{"compound": "cubic zinc gallate (100) on cubic silicon(100)", "method": "r2SCAN+rVV10 with HSE06 band edges", "valence offset (film less substrate) [eV]": -3.35, "conduction offset (film less substrate) [eV]": -0.05}
{"compound": "rhombohedral tellurium trioxide (12-32) on triclinic Fe3Al2Si3(001)", "method": "r2SCAN+rVV10 with HSE06 band edges", "valence offset (film less substrate) [eV]": -3.34, "conduction offset (film less substrate) [eV]": -1.20}
{"compound": "P-3m1 Er2O2Se(0001) on P63mc BeO(11-20)", "method": "r2SCAN+rVV10 with HSE06 band edges", "remark": "4f levels left out", "valence offset (film less substrate) [eV]": 2.84, "conduction offset (film less substrate) [eV]": -3.78}
{"compound": "cubic zinc selenide (110) on cubic aluminum arsenide (110)", "method": "r2SCAN+rVV10 with dielectric-dependent hybrid r2SCAN band edges", "valence offset (film less substrate) [eV]": -0.65, "experimental value": "the interface of ZnSe with AlAs: valence band offset = 0.4 eV (AlAs's edge is the higher)"}
{"compound": "cubic aluminum phosphide (111)A on cubic magnesium germanide (111)", "method": "r2SCAN+rVV10 with HSE06 band edges", "valence offset (film less substrate) [eV]": -1.15, "conduction offset (film less substrate) [eV]": 0.69}
{"compound": "Fd-3m Si(110) on F-43m CuCl(110)", "method": "r2SCAN+rVV10", "remark": "this method missed its lab check", "valence offset (film less substrate) [eV]": -0.02, "conduction offset (film less substrate) [eV]": -0.16}
{"compound": "Ia-3 In2O3(110) on F-43m SiC(110)", "method": "r2SCAN+rVV10 with HSE06 band edges", "valence offset (film less substrate) [eV]": -1.87, "conduction offset (film less substrate) [eV]": -1.49}
{"compound": "cubic SrN2O6(111) on monoclinic magnesium metavanadate (201)", "method": "r2SCAN+rVV10 with HSE06 band edges", "valence offset (film less substrate) [eV]": -0.70, "conduction offset (film less substrate) [eV]": 1.10}
{"compound": "P63mc BeO(10-10) on I-42d MgGeAs2(110)", "method": "r2SCAN+rVV10 with HSE06 band edges", "valence offset (film less substrate) [eV]": -3.62, "conduction offset (film less substrate) [eV]": 4.46}
{"compound": "cubic lutetium nitride (100) on trigonal lanthanum oxide (0001)", "method": "r2SCAN+rVV10 with HSE06 band edges", "valence offset (film less substrate) [eV]": 2.83, "conduction offset (film less substrate) [eV]": -1.38}
{"compound": "tetragonal zirconium silicate (110) on tetragonal strontium hydride chloride (001)", "method": "r2SCAN+rVV10 with HSE06 band edges", "valence offset (film less substrate) [eV]": -2.51, "conduction offset (film less substrate) [eV]": -1.06}
{"compound": "cubic zinc sulfide (110) on hexagonal aluminum nitride (11-20)", "method": "r2SCAN+rVV10 with HSE06 band edges", "valence offset (film less substrate) [eV]": 0.69, "conduction offset (film less substrate) [eV]": -1.55}
{"compound": "rhombohedral SrZrN2(10-14) on cubic zinc thioaluminate (110)", "method": "r2SCAN+rVV10 with HSE06 band edges", "valence offset (film less substrate) [eV]": 2.23, "conduction offset (film less substrate) [eV]": -0.03}
{"compound": "cubic barium fluoride (111) on tetragonal tungsten trioxide (001)", "method": "r2SCAN+rVV10 with HSE06 band edges", "valence offset (film less substrate) [eV]": -0.29, "conduction offset (film less substrate) [eV]": 6.88}
{"compound": "monoclinic niobium pentoxide (100) on orthorhombic germanium difluoride (100)", "method": "r2SCAN+rVV10 with HSE06 band edges", "valence offset (film less substrate) [eV]": -2.43, "conduction offset (film less substrate) [eV]": -3.46}
{"compound": "cubic magnesium aluminate (100) on tetragonal SmSF(001)", "method": "r2SCAN+rVV10 with HSE06 band edges", "remark": "4f levels left out", "valence offset (film less substrate) [eV]": -2.10, "conduction offset (film less substrate) [eV]": 3.13}
{"compound": "cubic zirconia(110) on cubic beryllium telluride (110)", "method": "r2SCAN+rVV10 with HSE06 band edges", "valence offset (film less substrate) [eV]": -2.82, "conduction offset (film less substrate) [eV]": -0.21}
{"compound": "tetragonal InGaP2(100) [zincblende (110)] on cubic cesium auride (100)", "method": "r2SCAN+rVV10 with HSE06 band edges", "valence offset (film less substrate) [eV]": 0.03, "conduction offset (film less substrate) [eV]": 0.74}
{"compound": "Pa-3 PtP2(110) on P-4m2 HgCdTe2(100) [zincblende (110)]", "method": "r2SCAN+rVV10 with HSE06 band edges", "valence offset (film less substrate) [eV]": -0.07, "conduction offset (film less substrate) [eV]": 1.25}
{"compound": "rhombohedral SmSI(0001) on orthorhombic phosphorus(010)", "method": "r2SCAN+rVV10 with HSE06 band edges", "remark": "4f levels left out", "valence offset (film less substrate) [eV]": -2.10, "conduction offset (film less substrate) [eV]": 0.69}
{"compound": "Pmn21 Cu2HgSiS4(010) on P-3m1 ThCu2P2(10-11)", "method": "r2SCAN+rVV10 with HSE06 band edges", "valence offset (film less substrate) [eV]": -1.07, "conduction offset (film less substrate) [eV]": 0.23}
{"compound": "cubic copper(I) bromide (100) on tetragonal AlInP2(001) [zincblende (100)], lattice match 4", "method": "r2SCAN+rVV10", "remark": "this method missed its lab check", "valence offset (film less substrate) [eV]": 0.89, "conduction offset (film less substrate) [eV]": -0.05}
{"compound": "Pnma LaYO3(100) on I-42d CuAlTe2(110)", "method": "r2SCAN+rVV10 with HSE06 band edges", "valence offset (film less substrate) [eV]": -2.63, "conduction offset (film less substrate) [eV]": 1.61}
{"compound": "orthorhombic palladium disulfide (001) on tetragonal scandium vanadate (101)", "method": "r2SCAN+rVV10 with HSE06 band edges", "valence offset (film less substrate) [eV]": 1.90, "conduction offset (film less substrate) [eV]": -1.33}
{"compound": "rhombohedral nickel titanate (0001) on rhombohedral ZnPdF6(0001)", "method": "r2SCAN+rVV10 with HSE06 band edges", "valence offset (film less substrate) [eV]": 1.53, "conduction offset (film less substrate) [eV]": 1.80}
{"compound": "orthorhombic Cu3AsS4(010) on cubic cesium tellurium chloride (111)", "method": "r2SCAN+rVV10 with HSE06 band edges", "valence offset (film less substrate) [eV]": 1.64, "conduction offset (film less substrate) [eV]": -0.58}
{"compound": "P42/nmc HfO2(001) on I4/mcm Ba3SiO5(001)", "method": "r2SCAN+rVV10 with HSE06 band edges", "valence offset (film less substrate) [eV]": -2.45, "conduction offset (film less substrate) [eV]": -1.08}
{"compound": "tetragonal Sm2O2Te(101) on monoclinic Ba3As14(010)", "method": "r2SCAN+rVV10 with HSE06 band edges", "remark": "4f levels left out", "valence offset (film less substrate) [eV]": 0.62, "conduction offset (film less substrate) [eV]": 0.88}
{"compound": "rhombohedral ZnPtF6(01-12) on orthorhombic iron diarsenide (010)", "method": "r2SCAN+rVV10 with HSE06 band edges", "valence offset (film less substrate) [eV]": -2.57, "conduction offset (film less substrate) [eV]": 0.37}
{"compound": "tetragonal lead titanate (100) on monoclinic arsenic telluride (100)", "method": "r2SCAN+rVV10 with HSE06 band edges", "valence offset (film less substrate) [eV]": -0.98, "conduction offset (film less substrate) [eV]": 1.21}
{"compound": "P-4m2 InGaSb2(100) [zincblende (110)] on P63/mmc WSe2(0001)", "method": "r2SCAN+rVV10 with HSE06 band edges", "valence offset (film less substrate) [eV]": 0.66, "conduction offset (film less substrate) [eV]": -0.64}
{"compound": "I4mm BaSrTi2O6(110) [perovskite (100)] on I-42d ZnGeAs2(100)", "method": "r2SCAN+rVV10 with HSE06 band edges", "valence offset (film less substrate) [eV]": -2.88, "conduction offset (film less substrate) [eV]": -0.59}